With PBE0-D3(BJ)//ωB97X-D3(BJ), we obtain for the gas-phase dissociation VEt4 → VEt3 + C2H5 (remark: not checked against measurements) a bond dissociation energy at 0 K of 1.92 eV.
With B2GP-PLYP-D3(BJ)//ωB97X-D3(BJ), we obtain for the gas-phase dissociation Hf(NMe2)3(OAc) → Hf(NMe2)3 + OAc (remark: not checked against measurements) a bond dissociation energy at 0 K of 5.95 eV.
Calculations on the gas-phase dissociation SrCp2 → SrCp + Cp with CCSD(T)//ωB97X-D3(BJ) (remark: not checked against measurements) yield a bond dissociation energy at 0 K of 3.86 eV.
With PBE0-D3(BJ)//ωB97X-D3(BJ), we obtain for the gas-phase dissociation TiCl3(dmae) → TiCl3 + dmae (dmae: 2-dimethylaminoethoxo) (remark: not checked against measurements) a bond dissociation energy at 0 K of 4.18 eV.
With ωB97M-V//ωB97X-D3(BJ), we obtain for the gas-phase dissociation NbCl5(NMe3) → NbCl4(NMe3) + Cl (remark: not checked against measurements) a bond dissociation energy at 0 K of 2.56 eV.
With PBE0-D3(BJ)//ωB97X-D3(BJ), we obtain for the gas-phase dissociation Zr(NMe2)3(SMe) → Zr(NMe2)3 + SMe (remark: not checked against measurements) a bond dissociation energy at 0 K of 3.77 eV.
Calculations on the gas-phase dissociation Y(NH2)(OiPr)2 → Y(NH2)(OiPr) + OiPr with PBE0-D3(BJ)//ωB97X-D3(BJ) (remark: not checked against measurements) yield a bond dissociation energy at 0 K of 4.67 eV.
With PBE0-D3(BJ)//ωB97X-D3(BJ), we obtain for the gas-phase dissociation MnCp(CO)2(PF3) → MnCp(CO)(PF3) + CO (remark: not checked against measurements; the double hybrid and the other functionals disagree; a ground state's spin is unsure) a bond dissociation energy at 0 K of 2.15 eV.
Calculations on the gas-phase dissociation Pt(OH)(dmap) → Pt(OH) + dmap (dmap: 1-dimethylamino-2-propoxo) with B2GP-PLYP-D3(BJ)//ωB97X-D3(BJ) (remark: not checked against measurements) yield a bond dissociation energy at 0 K of 4.40 eV.
Calculations on the gas-phase dissociation GaCl2(iPr-amd) → GaCl2 + iPr-amd (iPr-amd: N,N'-diisopropylacetamidinato) with B2GP-PLYP-D3(BJ)//ωB97X-D3(BJ) (remark: not checked against measurements) yield a bond dissociation energy at 0 K of 4.52 eV.
With r2SCAN-D4//ωB97X-D3(BJ), we obtain for the gas-phase dissociation CoEt(CO)4 → Co(CO)4 + C2H5 (remark: not checked against measurements; the double hybrid and the other functionals disagree) a bond dissociation energy at 0 K of 1.55 eV.
With CCSD(T)//ωB97X-D3(BJ), we obtain for cleavage of the WF₄(AsH₃)–O bond in gas-phase WOF₄(AsH₃) (remark: not checked against measurements; some of this molecule's thresholds have a large triples correction) a bond dissociation energy at 0 K of 7.29 eV.
With PBE0-D3(BJ)//ωB97X-D3(BJ), we obtain for the gas-phase dissociation Te(NH2)(NEt2) → Te(NEt2) + NH2 (remark: not checked against measurements) a bond dissociation energy at 0 K of 2.11 eV.
With CCSD(T)//ωB97X-D3(BJ), we obtain for the gas-phase dissociation SiMe3(nBu) → SiMe3 + nBu (remark: not checked against measurements) a bond dissociation energy at 0 K of 3.84 eV.
Calculations on the gas-phase dissociation SiF3(StBu) → SiF3 + StBu with CCSD(T)//ωB97X-D3(BJ) (remark: not checked against measurements) yield a bond dissociation energy at 0 K of 4.09 eV.
With CCSD(T)//ωB97X-D3(BJ), we obtain for the gas-phase dissociation AsMe2(NHtBu) → AsMe2 + NHtBu (remark: not checked against measurements) a bond dissociation energy at 0 K of 2.77 eV.
With B2GP-PLYP-D3(BJ)//ωB97X-D3(BJ), we obtain for the gas-phase dissociation PdF(acac) → PdF + acac (acac: acetylacetonato) (remark: not checked against measurements) a bond dissociation energy at 0 K of 2.86 eV.
With CCSD(T)//ωB97X-D3(BJ), we obtain for the gas-phase dissociation Se(NH2)(NEt2) → Se(NEt2) + NH2 (remark: not checked against measurements) a bond dissociation energy at 0 K of 2.20 eV.
Calculations on the gas-phase dissociation TiH(vinyl)3 → Ti(vinyl)3 + H with ωB97M-V//ωB97X-D3(BJ) (remark: not checked against measurements) yield a bond dissociation energy at 0 K of 2.35 eV.
Calculations on SbCl₃·NC5H5 → SbCl₂·NC5H5 + Cl, isolated molecules (py: pyridine) with PBE0-D3(BJ)//ωB97X-D3(BJ) (remark: not checked against measurements) yield a bond dissociation energy at 0 K of 3.45 eV.
With CCSD(T)//ωB97X-D3(BJ), we obtain for the gas-phase dissociation Ru(allyl)I(CO) → Ru(allyl)(CO) + I (remark: not checked against measurements; some of this molecule's thresholds have a large triples correction) a bond dissociation energy at 0 K of 3.02 eV.
Calculations on the gas-phase dissociation AcOtBu → CH3C(O)OC(CH3)2 + CH3 (parent molecule: tert-butyl acetate) with CCSD(T)//ωB97X-D3(BJ) (remark: not checked against measurements) yield a bond dissociation energy at 0 K of 3.77 eV.
Calculations on the gas-phase dissociation GaMe(NHtBu) → GaMe + NHtBu with CCSD(T)//ωB97X-D3(BJ) (remark: not checked against measurements) yield a bond dissociation energy at 0 K of 1.91 eV.
With B2GP-PLYP-D3(BJ)//ωB97X-D3(BJ), we obtain for the gas-phase dissociation As(NEt2)2(OH) → As(NEt2)2 + OH (remark: not checked against measurements) a bond dissociation energy at 0 K of 3.59 eV.